Simulation summary

Crystal, Case, Method, Remark, Result
amorphous InGaZnO4 with a low mass density of 5.24 g cm⁻³, "O atom (bonded to 1 In, 2 Ga and 1 Zn; 3.49 Å from the defect) at an O vacancy holding one H (charge +1; as H on metal; the missing O was bonded to 1 Ga and 2 Zn; nearest metals Ga at 1.6 Å, Zn at 2.0 Å, Zn at 2.1 Å, Zn at 3.4 Å and Ga at 3.6 Å)", DFT-r2SCAN, such values missed their lab check; a learned potential made the glass, electric quadrupole coupling constant C_Q of the O-17 nucleus 3.73 MHz; electric field gradient asymmetry parameter 0.55
atomic B coadsorbed with 8.0 preadsorbed O atoms per nm² on Mo(110), 1.12 nm² cell, rev-vdW-DF2, -, minimum adsorbate–surface B–Mo distance 2.04 Å